Relaxed structures from a DFT study of Ge on Al's site next to Zr on Al's site in Al2O3 (R-3c)

They can include metastable forms and reference structures, such as a clean host or a free molecule. Learned potentials proposed many of the starting structures, and made any amorphous part.

A periodic cell (Al74GeO114Zr, charge -1, net moment 1 μB), relaxed in DD-r2SCAN (32.2% exact exchange):
190
Lattice="4.7188 10.8976 -4.2966 7.0782 -9.5354 -4.2966 -11.797 -1.3622 -4.2966" pbc="T T T"
O -0.727 -1.471 -11.821
O 1.64 0.112 -11.809
O -0.906 1.359 -11.813
Al 0.004 -0.008 -10.984
Al -0.002 -2.732 -10.514
Al -2.354 1.364 -10.506
Al 2.359 1.362 -10.473
O -1.642 -5.333 -9.653
O -3.794 -4.09 -9.666
O 0.905 -4.097 -9.671
O -1.635 -2.837 -9.668
O 3.076 -2.847 -9.675
O -3.984 -1.26 -9.678
O 0.708 -1.271 -9.703
O 5.456 -1.255 -9.673
O -1.456 -0.011 -9.673
O 3.279 -0.014 -9.655
O 5.464 1.249 -9.703
O -3.976 1.255 -9.657
O 0.707 1.253 -9.655
O -1.645 2.846 -9.675
O 3.09 2.847 -9.655
O -3.799 4.096 -9.663
O 0.904 4.108 -9.703
O -1.642 5.35 -9.671
Al -4.712 -5.451 -8.832
Al -0.005 -5.456 -8.832
Al -2.373 -1.376 -8.833
Al 2.338 -1.405 -8.841
Al 7.096 -1.367 -8.833
Al -4.702 2.731 -8.826
Al 4.765 2.727 -8.841
Al -0.027 2.763 -8.841
Al -2.363 6.818 -8.832
Al -4.717 -8.17 -8.357
Al -2.358 -4.094 -8.355
Al 2.357 -4.125 -8.354
Al -4.712 0.012 -8.357
Al -0.055 -0.024 -8.369
Al 4.766 -0.036 -8.369
Al 9.442 0.005 -8.355
Al -2.392 4.107 -8.354
Al 2.366 4.145 -8.369
Al -4.723 8.174 -8.357
O -0.918 -9.533 -7.512
O -3.083 -8.288 -7.512
O -5.44 -6.702 -7.517
O -0.73 -6.707 -7.516
O 1.438 -5.471 -7.519
O -3.27 -5.447 -7.524
O -5.435 -4.213 -7.515
O -0.726 -4.206 -7.517
O 3.999 -4.209 -7.521
O 1.637 -2.715 -7.503
O -3.091 -2.629 -7.521
O 6.362 -2.62 -7.523
O -5.578 -1.387 -7.518
O -0.953 -1.384 -7.525
O 3.813 -1.395 -7.547
O 8.54 -1.362 -7.521
O 1.503 -0.375 -7.531
O -3.092 -0.114 -7.523
O 6.393 -0.133 -7.525
O -5.442 1.484 -7.52
O -0.756 1.482 -7.547
O 4.291 1.489 -7.531
O 8.724 1.474 -7.517
O -3.286 2.727 -7.521
O 6.25 2.775 -7.503
O 1.283 2.972 -7.531
O -5.43 3.989 -7.511
O -0.811 4.026 -7.503
O 4.02 4 -7.547
O 8.737 3.981 -7.519
O -7.792 5.573 -7.515
O -3.098 5.576 -7.519
O 1.636 5.603 -7.525
O -5.633 6.813 -7.517
O -0.921 6.818 -7.517
O -3.085 8.071 -7.516
Ge 2.359 1.362 -7.153
Al -7.069 -6.811 -6.677
Al -2.369 -6.811 -6.688
Al 2.354 -6.82 -6.677
Al -4.715 -2.743 -6.673
Al -0.011 -2.734 -6.685
Al 4.731 -2.74 -6.679
Al 9.451 -2.712 -6.673
Al -7.083 1.365 -6.69
Al -2.379 1.358 -6.679
Al 7.091 1.358 -6.685
Al -4.724 5.457 -6.677
Al -0.003 5.462 -6.685
Al 4.725 5.467 -6.679
Al -2.355 9.543 -6.688
Al 2.366 -9.533 -6.217
Al -0.002 -5.455 -6.21
Al 4.72 -5.459 -6.205
Al -4.725 -5.444 -6.217
Al 2.357 -1.454 -6.214
Al -7.074 -1.363 -6.197
Al -2.385 -1.377 -6.217
Al 7.103 -1.377 -6.217
Al -9.44 2.729 -6.197
Al -4.729 2.727 -6.205
Al -0.079 2.771 -6.214
Al 4.798 2.769 -6.214
Al -2.364 6.815 -6.21
Al 2.359 6.84 -6.217
Al 7.085 6.818 -6.205
O 3.094 -8.065 -5.374
O 0.927 -6.81 -5.378
O 5.635 -6.808 -5.359
O 3.087 -5.569 -5.366
O 7.803 -5.554 -5.356
O -1.642 -5.545 -5.376
O -8.72 -3.976 -5.359
O -4 -3.977 -5.371
O 0.715 -3.996 -5.36
O 5.455 -4.001 -5.37
O 3.292 -2.801 -5.378
O -6.158 -2.723 -5.356
O -1.459 -2.732 -5.381
O -8.721 -1.47 -5.372
O -4.005 -1.481 -5.37
O 0.697 -1.503 -5.358
O 5.503 -1.531 -5.36
O -6.353 0.106 -5.356
O -1.719 0.086 -5.36
O -8.524 1.356 -5.372
O -3.834 1.362 -5.37
O 5.671 1.355 -5.358
O -6.354 2.61 -5.359
O -1.713 2.635 -5.378
O -4.008 4.197 -5.366
O 0.709 4.234 -5.358
O 5.497 4.252 -5.378
O -1.459 5.465 -5.36
O 3.292 5.531 -5.36
O 0.722 6.715 -5.381
O 5.455 6.725 -5.37
O 3.078 8.295 -5.37
O 0.915 9.538 -5.371
O 3.263 -0.248 -5.278
O 0.513 1.384 -5.278
O 3.301 2.95 -5.278
Al 4.726 -8.174 -4.535
Al -2.365 -4.069 -4.537
Al 2.356 -4.106 -4.529
Al -0.128 -0.062 -4.493
Al 4.835 -0.08 -4.493
Al -9.438 0 -4.53
Al -4.725 -0.006 -4.535
Zr 2.359 1.362 -4.503
Al -2.375 4.098 -4.529
Al 2.369 4.227 -4.493
Al 4.716 8.18 -4.535
Al 2.393 -6.794 -4.057
Al 4.721 -2.758 -4.052
Al -4.726 -2.722 -4.058
Al 0.007 -2.737 -4.06
Al -7.077 1.358 -4.06
Al -2.39 1.376 -4.052
Al -0.015 5.449 -4.06
Al 4.746 5.467 -4.052
O 1.645 -5.329 -3.225
O -0.913 -4.077 -3.227
O 3.809 -4.104 -3.215
O -3.091 -2.82 -3.225
O 1.646 -2.841 -3.224
O -5.442 -1.256 -3.228
O -0.772 -1.288 -3.221
O 1.361 -0.078 -3.217
O -3.291 0.001 -3.218
O 4.105 1.218 -3.217
O -5.444 1.251 -3.221
O -3.1 2.839 -3.215
O 1.611 2.946 -3.217
O -0.925 4.081 -3.224
O 1.63 5.398 -3.221
O 4.051 -1.31 -3.148
O -0.801 1.232 -3.148
O 3.826 4.164 -3.148
Al -2.378 -1.357 -2.377
Al 2.363 -1.36 -2.394
Al -0.001 2.719 -2.394
Al -0.004 -0.004 -1.9
O 0.908 -1.363 -1.059
O -1.64 -0.117 -1.059
O 0.727 1.476 -1.075

A periodic cell (Al74GeO114Zr, charge -2), relaxed in DD-r2SCAN (32.2% exact exchange):
190
Lattice="4.7188 10.8976 -4.2966 7.0782 -9.5354 -4.2966 -11.797 -1.3622 -4.2966" pbc="T T T"
O -0.732 -1.473 -11.811
O 1.608 0.074 -11.794
O -0.925 1.364 -11.809
Al 0.01 -0.002 -10.974
Al 2.359 1.362 -10.653
Al 0.014 -2.72 -10.501
Al -2.345 1.363 -10.504
O -1.629 -5.308 -9.662
O -3.793 -4.081 -9.658
O 0.908 -4.094 -9.67
O -1.627 -2.824 -9.669
O 3.066 -2.837 -9.684
O -3.971 -1.258 -9.682
O 0.714 -1.269 -9.658
O 5.447 -1.247 -9.678
O -1.445 -0.008 -9.678
O 3.277 0.011 -9.672
O 0.73 1.243 -9.672
O -3.969 1.254 -9.663
O 5.46 1.253 -9.658
O -1.632 2.849 -9.684
O 3.07 2.832 -9.672
O -3.791 4.082 -9.668
O 0.903 4.102 -9.659
O -1.641 5.346 -9.67
Al 0.007 -5.46 -8.828
Al -4.718 -5.448 -8.816
Al -2.346 -1.356 -8.832
Al 7.066 -1.354 -8.832
Al 2.36 -1.345 -8.849
Al -4.689 2.727 -8.824
Al 0.014 2.714 -8.849
Al 4.702 2.717 -8.849
Al -2.373 6.81 -8.828
Al -2.352 -4.094 -8.357
Al 2.35 -4.096 -8.368
Al -4.712 -0.006 -8.362
Al 9.44 0.01 -8.357
Al -2.363 4.099 -8.368
Al -4.685 -8.181 -8.32
Al 0.016 0.009 -8.347
Al 4.702 0.009 -8.347
Al 2.359 4.067 -8.347
Al -4.73 8.206 -8.32
O 3.825 -1.439 -7.598
O -0.8 1.493 -7.598
O 4.052 4.032 -7.598
O -0.869 -9.542 -7.497
O -3.1 -8.242 -7.497
O -5.443 -6.703 -7.511
O -0.716 -6.693 -7.512
O 1.446 -5.455 -7.523
O -3.27 -5.441 -7.514
O -5.438 -4.221 -7.514
O -0.722 -4.202 -7.524
O 3.979 -4.199 -7.521
O 1.62 -2.675 -7.52
O -3.06 -2.63 -7.517
O 6.368 -2.616 -7.525
O -5.527 -1.441 -7.537
O -0.926 -1.359 -7.519
O 8.525 -1.335 -7.517
O 1.616 -0.216 -7.506
O -7.44 -0.126 -7.525
O -3.09 -0.121 -7.525
O 6.358 -0.122 -7.519
O -5.391 1.499 -7.522
O 4.096 1.508 -7.506
O 8.718 1.475 -7.524
O -3.267 2.739 -7.521
O 6.225 2.74 -7.52
O 1.364 2.794 -7.506
O -5.429 3.992 -7.52
O -0.768 4.021 -7.52
O 8.719 3.98 -7.523
O -7.783 5.574 -7.514
O -3.088 5.561 -7.523
O 1.645 5.567 -7.519
O -5.63 6.811 -7.51
O -0.919 6.812 -7.524
O -3.079 8.052 -7.512
Al -7.069 -6.818 -6.686
Al -2.366 -6.819 -6.677
Al 2.348 -6.816 -6.686
Al -4.679 -2.771 -6.681
Al -0.022 -2.735 -6.687
Al 4.74 -2.734 -6.693
Al 9.457 -2.666 -6.681
Al -2.379 1.348 -6.693
Al 7.098 1.348 -6.687
Al -7.006 1.411 -6.673
Al -4.718 5.46 -6.686
Al 0.001 5.473 -6.687
Al 4.716 5.472 -6.693
Al -2.364 9.545 -6.677
Al 2.36 -1.5 -6.26
Al -0.12 2.793 -6.26
Al 4.837 2.794 -6.26
Al 2.348 -9.526 -6.204
Al -4.722 -5.463 -6.204
Al -0.007 -5.462 -6.207
Al 4.689 -5.437 -6.206
Al -6.986 -1.384 -6.22
Al -2.375 -1.375 -6.21
Al 7.096 -1.37 -6.21
Al -4.694 2.743 -6.206
Al -9.466 2.815 -6.22
Al -2.368 6.823 -6.207
Al 2.356 6.83 -6.21
Al 7.082 6.78 -6.206
Zr 2.359 1.362 -6.135
O 3.304 -0.241 -5.464
O 0.498 1.345 -5.464
O 3.275 2.982 -5.464
O 3.091 -8.064 -5.373
O 0.923 -6.823 -5.387
O 5.6 -6.784 -5.37
O -1.644 -5.556 -5.382
O 3.07 -5.57 -5.371
O -8.722 -4.018 -5.37
O -3.992 -3.99 -5.372
O 0.711 -4.002 -5.366
O 5.45 -3.992 -5.373
O 3.284 -2.808 -5.384
O -6.142 -2.747 -5.365
O -1.464 -2.744 -5.385
O -8.638 -1.582 -5.359
O -3.998 -1.486 -5.361
O 0.697 -1.518 -5.391
O 5.496 -1.526 -5.365
O -1.711 0.089 -5.365
O -3.823 1.362 -5.373
O 5.684 1.362 -5.391
O -8.468 1.483 -5.359
O -6.316 2.629 -5.37
O -1.715 2.646 -5.384
O -4 4.212 -5.371
O 0.696 4.241 -5.391
O 5.508 4.248 -5.384
O -1.462 5.471 -5.366
O 3.291 5.523 -5.365
O 0.714 6.726 -5.385
O 5.45 6.716 -5.372
O 3.07 8.291 -5.361
O 0.899 9.538 -5.372
O 7.791 -5.542 -5.337
O -6.337 0.11 -5.337
Al -9.438 0 -5.218
Al 4.724 -8.162 -4.532
Al -2.361 -4.101 -4.535
Al 2.346 -4.114 -4.528
Al -4.719 -0.002 -4.52
Al -0.073 -0.044 -4.53
Al 4.792 -0.041 -4.53
Al -2.377 4.111 -4.528
Al 2.357 4.171 -4.53
Al 4.716 8.174 -4.52
Al 2.371 -6.815 -4.071
Al -4.729 -2.727 -4.06
Al -0.009 -2.728 -4.065
Al 4.721 -2.748 -4.068
Al -2.381 1.371 -4.068
Al 0.001 5.458 -4.065
Al 4.737 5.462 -4.068
Al -7.102 1.336 -4.024
Ge 2.359 1.362 -3.408
O 1.646 -5.352 -3.225
O -0.92 -4.075 -3.228
O 3.812 -4.106 -3.224
O 1.633 -2.893 -3.226
O -3.107 -2.847 -3.221
O -5.437 -1.26 -3.217
O -0.844 -1.304 -3.241
O 4.023 -1.283 -3.203
O 1.251 -0.306 -3.228
O -3.296 0.008 -3.217
O -0.764 1.243 -3.203
O -5.443 1.254 -3.214
O -3.103 2.838 -3.224
O 1.468 3.155 -3.228
O -0.963 4.118 -3.226
O 3.817 4.126 -3.203
O 1.651 5.469 -3.241
Al -2.42 -1.374 -2.384
Al 2.365 -1.449 -2.376
Al -0.079 2.763 -2.376
Al -0.065 -0.07 -1.924
O -1.668 -0.119 -1.069
O 0.589 1.46 -1.063
O 0.904 -1.379 -1.04

A periodic cell (Al74GeO114Zr), relaxed in r2SCAN:
190
Lattice="4.7594 10.9914 -4.332 7.1392 -9.6175 -4.332 -11.8986 -1.3739 -4.332" pbc="T T T"
O -0.732 -1.486 -11.915
O 1.651 0.112 -11.904
O -0.918 1.372 -11.909
Al -0.002 -0.008 -11.068
Al -0.002 -2.752 -10.588
Al -2.377 1.375 -10.584
Al 2.379 1.374 -10.57
O 3.097 -2.871 -9.762
O -4.03 -1.27 -9.755
O 0.721 -1.273 -9.763
O 5.5 -1.262 -9.759
O -1.464 -0.011 -9.759
O 5.501 1.261 -9.763
O -1.655 2.875 -9.762
O 0.916 4.133 -9.763
O -1.646 -5.379 -9.738
O -3.824 -4.132 -9.749
O 0.913 -4.127 -9.746
O -1.652 -2.86 -9.746
O 3.305 0.002 -9.742
O -4.023 1.262 -9.74
O 0.728 1.258 -9.742
O 3.105 2.861 -9.742
O -3.828 4.129 -9.742
O -1.651 5.394 -9.746
Al -4.757 -5.495 -8.899
Al -0.001 -5.493 -8.896
Al -2.386 -1.376 -8.911
Al 2.375 -1.387 -8.926
Al 7.144 -1.378 -8.911
Al 4.772 2.75 -8.926
Al -4.739 2.757 -8.897
Al -0.009 2.758 -8.926
Al -2.378 6.868 -8.896
Al -4.758 -8.24 -8.403
Al -2.382 -4.124 -8.422
Al 2.374 -4.142 -8.428
Al -4.767 0.008 -8.426
Al -0.019 0.001 -8.424
Al 4.768 -0.017 -8.424
Al 9.521 -0.001 -8.422
Al -2.395 4.136 -8.428
Al 2.39 4.138 -8.424
Al -4.764 8.243 -8.403
O 3.857 -1.457 -7.661
O -0.811 1.509 -7.661
O 4.092 4.069 -7.661
O -0.924 -9.617 -7.572
O -3.109 -8.357 -7.572
O -5.488 -6.758 -7.575
O -0.733 -6.761 -7.577
O -3.301 -5.493 -7.583
O 1.453 -5.505 -7.58
O -5.487 -4.242 -7.576
O -0.735 -4.237 -7.579
O 4.03 -4.249 -7.585
O 1.635 -2.696 -7.578
O -3.116 -2.643 -7.584
O 6.429 -2.65 -7.589
O -5.671 -1.386 -7.583
O -0.94 -1.374 -7.58
O 8.606 -1.377 -7.584
O 1.618 -0.227 -7.606
O -3.13 -0.121 -7.589
O 6.418 -0.127 -7.58
O -5.49 1.495 -7.579
O 4.146 1.515 -7.606
O 8.796 1.482 -7.579
O -3.315 2.756 -7.585
O 1.374 2.833 -7.606
O 6.276 2.763 -7.578
O -5.484 4.02 -7.572
O 8.799 4.011 -7.58
O -0.772 4.053 -7.578
O -7.861 5.613 -7.576
O -3.115 5.615 -7.58
O 1.66 5.622 -7.58
O -5.683 6.869 -7.575
O -0.922 6.877 -7.579
O -3.11 8.136 -7.577
Al 4.786 -2.771 -6.752
Al -2.413 1.361 -6.752
Al 4.765 5.53 -6.752
Al -7.132 -6.871 -6.737
Al -2.386 -6.865 -6.736
Al 2.374 -6.876 -6.737
Al -4.759 -2.76 -6.738
Al -0.025 -2.753 -6.741
Al 9.529 -2.741 -6.738
Al -7.111 1.413 -6.703
Al 7.155 1.355 -6.741
Al -4.762 5.503 -6.737
Al 0.007 5.519 -6.741
Al -2.373 9.62 -6.736
Zr 2.379 1.374 -6.409
Al 2.383 -9.617 -6.256
Al -4.762 -5.493 -6.256
Al 0 -5.5 -6.252
Al 4.747 -5.5 -6.252
Al 2.389 -1.522 -6.302
Al -2.407 -1.384 -6.265
Al 7.161 -1.393 -6.265
Al -4.758 2.76 -6.252
Al -0.134 2.813 -6.302
Al 4.883 2.83 -6.302
Al -2.383 6.871 -6.252
Al 2.384 6.898 -6.265
Al 7.148 6.862 -6.252
Al -7.12 -1.384 -6.221
Al -9.52 2.77 -6.221
O 3.332 -0.217 -5.541
O 0.525 1.345 -5.541
O 3.281 2.994 -5.541
O 3.117 -8.137 -5.414
O 0.937 -6.874 -5.43
O 5.675 -6.87 -5.405
O -1.658 -5.597 -5.427
O 3.109 -5.619 -5.41
O 7.863 -5.603 -5.391
O -8.787 -4.015 -5.405
O -4.031 -4.01 -5.414
O 0.725 -4.017 -5.408
O 5.501 -4.036 -5.416
O -6.215 -2.755 -5.406
O 3.321 -2.829 -5.426
O -1.465 -2.745 -5.423
O -8.788 -1.486 -5.405
O -4.046 -1.493 -5.417
O 0.731 -1.493 -5.405
O 5.545 -1.547 -5.408
O -6.404 0.113 -5.391
O -1.733 0.092 -5.408
O -8.598 1.376 -5.405
O -3.867 1.375 -5.416
O 5.687 1.38 -5.405
O -6.408 2.641 -5.405
O -1.731 2.659 -5.426
O -4.042 4.238 -5.41
O 0.721 4.235 -5.405
O 5.548 4.291 -5.426
O -1.462 5.502 -5.408
O 3.326 5.576 -5.408
O 0.735 6.762 -5.423
O 5.504 6.782 -5.416
O 3.11 8.372 -5.417
O 0.922 9.617 -5.414
Al 4.757 -8.245 -4.564
Al -2.379 -4.116 -4.579
Al 2.377 -4.145 -4.565
Al 4.828 -0.071 -4.58
Al -4.761 -0.003 -4.567
Al -0.096 -0.025 -4.58
Al -2.399 4.135 -4.565
Al 2.406 4.217 -4.579
Al 4.757 8.246 -4.567
Al -9.519 0 -4.549
Al 2.399 -6.864 -4.096
Al 4.761 -2.776 -4.093
Al -4.761 -2.746 -4.09
Al 0.01 -2.746 -4.094
Al -7.137 1.37 -4.071
Al -2.405 1.386 -4.093
Al -0.004 5.485 -4.094
Al 4.782 5.511 -4.093
Ge 2.379 1.374 -3.86
O 1.664 -5.377 -3.253
O -0.92 -4.099 -3.257
O -3.111 -2.85 -3.252
O -5.487 -1.265 -3.251
O -0.745 -1.266 -3.251
O 1.655 5.399 -3.251
O 3.844 -4.131 -3.24
O 1.66 -2.863 -3.247
O 4.046 -1.279 -3.227
O 1.415 -0.06 -3.166
O -3.31 0.003 -3.244
O -5.488 1.262 -3.243
O -0.752 1.257 -3.227
O 4.103 1.256 -3.166
O -3.12 2.858 -3.24
O 1.62 2.925 -3.166
O -0.93 4.115 -3.247
O 3.844 4.143 -3.227
Al -2.391 -1.369 -2.406
Al 2.4 -1.418 -2.371
Al -0.049 2.752 -2.371
Al -0.019 -0.012 -1.889
O 0.92 -1.381 -1.059
O -1.659 -0.11 -1.074
O 0.727 1.483 -1.073

A periodic cell (Al74GeO114Zr, charge -1, net moment 1 μB), relaxed in r2SCAN:
190
Lattice="4.7594 10.9914 -4.332 7.1392 -9.6175 -4.332 -11.8986 -1.3739 -4.332" pbc="T T T"
O -0.734 -1.484 -11.919
O 1.654 0.113 -11.906
O -0.913 1.371 -11.91
Al 0.004 -0.009 -11.077
Al -0.003 -2.757 -10.599
Al -2.374 1.376 -10.59
Al 2.379 1.374 -10.559
O 0.913 -4.133 -9.751
O 3.102 -2.872 -9.754
O -4.018 -1.27 -9.758
O 0.714 -1.282 -9.785
O 5.502 -1.265 -9.752
O -1.467 -0.011 -9.752
O 5.512 1.259 -9.785
O -1.659 2.871 -9.754
O 0.912 4.144 -9.785
O -1.656 5.397 -9.751
O -1.656 -5.379 -9.733
O -3.827 -4.125 -9.746
O -1.65 -2.862 -9.748
O 3.306 -0.012 -9.732
O -4.009 1.266 -9.736
O 0.716 1.264 -9.732
O 3.116 2.869 -9.732
O -3.832 4.131 -9.742
Al -4.753 -5.497 -8.906
Al -0.006 -5.503 -8.906
Al -2.393 -1.388 -8.908
Al 2.357 -1.417 -8.917
Al 7.157 -1.378 -8.908
Al 4.806 2.75 -8.917
Al -4.743 2.754 -8.901
Al -0.026 2.788 -8.917
Al -2.384 6.877 -8.906
Al -4.757 -8.24 -8.423
Al 2.377 -4.161 -8.42
Al -2.379 -4.129 -8.422
Al -4.752 0.012 -8.424
Al -0.055 -0.023 -8.435
Al 4.806 -0.036 -8.435
Al 9.524 0.004 -8.422
Al -2.413 4.143 -8.42
Al 2.387 4.18 -8.435
Al -4.764 8.244 -8.423
O -0.926 -9.616 -7.574
O -3.109 -8.359 -7.574
O -5.488 -6.759 -7.58
O -0.737 -6.766 -7.578
O -3.299 -5.493 -7.587
O 1.45 -5.52 -7.581
O -5.482 -4.248 -7.577
O -0.733 -4.243 -7.579
O 4.034 -4.246 -7.583
O -3.118 -2.652 -7.584
O 1.651 -2.741 -7.564
O 6.417 -2.643 -7.585
O -5.627 -1.399 -7.581
O -0.962 -1.397 -7.588
O 3.845 -1.408 -7.609
O 8.614 -1.374 -7.584
O 1.512 -0.387 -7.595
O -3.118 -0.115 -7.585
O 6.449 -0.135 -7.588
O -5.488 1.497 -7.582
O -0.763 1.495 -7.609
O 4.337 1.503 -7.595
O 8.8 1.487 -7.58
O -3.315 2.751 -7.583
O 6.307 2.801 -7.564
O 1.288 3.005 -7.595
O -5.477 4.022 -7.573
O 4.055 4.034 -7.609
O 8.813 4.016 -7.581
O -0.82 4.062 -7.564
O -7.859 5.62 -7.577
O -3.126 5.625 -7.581
O 1.651 5.652 -7.588
O -5.682 6.871 -7.58
O -0.929 6.877 -7.58
O -3.112 8.142 -7.578
Ge 2.379 1.374 -7.2
Al -7.13 -6.869 -6.734
Al -2.39 -6.869 -6.745
Al 2.374 -6.879 -6.734
Al -4.755 -2.766 -6.731
Al -0.011 -2.758 -6.742
Al 4.771 -2.763 -6.737
Al 9.532 -2.735 -6.731
Al -7.142 1.377 -6.746
Al -2.399 1.37 -6.737
Al 7.153 1.37 -6.742
Al -4.765 5.504 -6.734
Al -0.004 5.51 -6.742
Al 4.765 5.514 -6.737
Al -2.375 9.626 -6.745
Al 2.388 -9.615 -6.267
Al -4.766 -5.49 -6.267
Al -0.002 -5.503 -6.258
Al 4.761 -5.506 -6.254
Al 2.377 -1.464 -6.265
Al -2.405 -1.389 -6.266
Al 7.163 -1.388 -6.266
Al -4.769 2.751 -6.254
Al -0.077 2.794 -6.265
Al 4.838 2.791 -6.265
Al -2.385 6.874 -6.258
Al 2.379 6.898 -6.266
Al 7.146 6.876 -6.254
Al -7.135 -1.375 -6.245
Al -9.521 2.752 -6.245
O 3.121 -8.134 -5.419
O 0.935 -6.869 -5.422
O 5.684 -6.866 -5.403
O -1.656 -5.594 -5.42
O 3.113 -5.617 -5.41
O 7.869 -5.602 -5.399
O -8.795 -4.01 -5.403
O -4.034 -4.01 -5.416
O 0.721 -4.031 -5.404
O 5.501 -4.034 -5.415
O -1.471 -2.756 -5.426
O 3.319 -2.822 -5.421
O -6.211 -2.747 -5.401
O -8.796 -1.483 -5.416
O -4.039 -1.494 -5.414
O 0.703 -1.517 -5.402
O 5.549 -1.542 -5.405
O -6.407 0.107 -5.399
O -1.731 0.087 -5.405
O -8.597 1.368 -5.416
O -3.865 1.374 -5.415
O 5.721 1.368 -5.402
O -6.409 2.632 -5.403
O -1.724 2.657 -5.421
O -4.042 4.234 -5.41
O 0.714 4.27 -5.402
O 5.542 4.286 -5.421
O -1.472 5.512 -5.404
O 3.32 5.576 -5.405
O 0.728 6.773 -5.426
O 5.502 6.781 -5.415
O 3.105 8.366 -5.414
O 0.923 9.62 -5.416
O 3.288 -0.241 -5.325
O 0.526 1.394 -5.325
O 3.324 2.968 -5.325
Al 4.767 -8.245 -4.574
Al -2.386 -4.104 -4.576
Al 2.376 -4.14 -4.569
Al -9.519 0 -4.57
Al -4.764 -0.006 -4.574
Al -2.395 4.133 -4.569
Al 4.756 8.25 -4.574
Al -0.125 -0.062 -4.533
Al 4.875 -0.077 -4.533
Zr 2.379 1.374 -4.521
Al 2.388 4.261 -4.533
Al 2.414 -6.852 -4.088
Al 0.006 -2.761 -4.092
Al 4.761 -2.78 -4.083
Al -4.767 -2.746 -4.09
Al -7.138 1.37 -4.091
Al -2.409 1.388 -4.083
Al -0.015 5.496 -4.092
Al 4.785 5.513 -4.083
O 1.659 -5.375 -3.251
O -0.921 -4.113 -3.253
O -3.118 -2.844 -3.252
O -5.488 -1.267 -3.255
O 3.842 -4.138 -3.241
O 1.66 -2.866 -3.25
O -0.779 -1.298 -3.249
O 4.084 -1.319 -3.176
O 1.371 -0.081 -3.24
O -3.319 0.001 -3.245
O -0.805 1.243 -3.176
O 4.143 1.228 -3.24
O -5.49 1.262 -3.248
O -3.126 2.863 -3.241
O 1.623 2.974 -3.24
O -0.933 4.116 -3.25
O 3.858 4.196 -3.176
O 1.644 5.444 -3.249
Al -2.398 -1.369 -2.399
Al 2.383 -1.373 -2.414
Al -0.002 2.744 -2.414
Al -0.004 -0.004 -1.913
O 0.915 -1.375 -1.067
O -1.654 -0.118 -1.069
O 0.733 1.489 -1.084
